Within r2SCAN, LaCuHf2N4 (Cmcm) (evaluated at temperature T = 300 K) is found to have a median free path of the heat carriers of 19 nm, a thermal-conductivity-weighted median phonon group velocity of 2.8 km/s and a median lifetime of heat-carrying phonons of 7.1 ps.
Within r²SCAN+U, NiAu2F8 (P21/c) (at 600 K) is found to have a median free path of the heat carriers of 6.8 nm, a thermal-conductivity-weighted median phonon group velocity of 1.5 km/s and a median lifetime of heat-carrying phonons of 3.9 ps.
RbFeS2 (C2/c) (evaluated at temperature T = 600 K) was studied in r²SCAN+rVV10, where its median free path of the heat carriers equals 3.2 nm, its thermal-conductivity-weighted median phonon group velocity equals 2.2 km/s and its median lifetime of heat-carrying phonons equals 1.5 ps.
Within r2SCAN, MgHgSi2As4 (I-4) (evaluated at temperature T = 600 K) is found to have a median free path of the heat carriers of 17 nm, a thermal-conductivity-weighted median phonon group velocity of 1.9 km/s and a median lifetime of heat-carrying phonons of 8.6 ps.